Simulation summary

LaI (space group P63/mmc), r2SCAN structure by HSE06 + Boltzmann transport with a constant relaxation time (remark: the same calculation in r2SCAN missed its lab check on Hall coefficients for a constant mean free path; the structure isn't fully relaxed; without dispersion, so weakly bound layers or chains may lie too far apart; so anisotropic that a polycrystal's value can lie far from the mean) -> low-field ordinary Hall constant at 295 K for a field applied along the a direction (positive if hole-like) -22.5 ×10⁻¹⁰ m³/C, low-field ordinary Hall coeff. (295 K, B ∥ c, n-type negative) -26.4 ×10⁻¹⁰ m³/C, ordinary Hall effect (OHE) coefficient averaged over orientations at 295 K (weak field, negative for electrons) -23.8 ×10⁻¹⁰ m³/C
cassiterite (SnO2), substitutional Be impurity at the Sn site (Be_{Sn}) by DD-RSH-CAM -> ZPL for capture of a valence-band hole (initial charge state +1) 2.17 eV, E_rel (h⁺ capture at q = +1) 2.72 eV, ⟨ħω⟩ (h⁺ capture, initial q = +1) 42 meV, Huang–Rhys factor S (lower bound, hole capture, q = +1) 65.0, classical energy barrier for hole capture by multiphonon emission at charge +1 0.03 eV
Gd substituting for Hf at the 180° domain wall on (100) in ferroelectric orthorhombic (Pca2_1) Hf0.5Zr0.5O2, tetragonal motif maintained, polar layers lined up, layer-by-layer cation alternation along the c axis, -1 charge state, defect at x = 0, y = 0, z = 0 of the nonpolar parent cell, 1 defect per 51 Å² of domain wall by r²SCAN+rVV10 (remark: not checked against measurements; the two domains differ here, though by symmetry they shouldn't; uncorrected for its images' field, which can attract the wall) -> energy difference between the two domains (absolute value) 0.033 eV
the aqueous cleavage of the Si-Si bond of SiH3-SiH3 (a cluster model of silicon) by acid hydrolysis with H3O⁺, 3 further explicit waters, etchant at 1 mol/L, direct path with no adduct by LC-ωPBE-D3(BJ)/SMD//B3LYP-D4 (remark: this method missed its lab check; probably too high, as the hydronium must stay beside the bond) -> G(reactant complex) − G(separated reactants) at 25 °C 31.1 kJ/mol, relative free energy of the TS (Si-O formation, Si-Si cleavage and 2 H transfers, separated reactants = 0, 25 °C) 180.9 kJ/mol, free energy of the product complex with respect to the isolated reactants at 25 °C -20.4 kJ/mol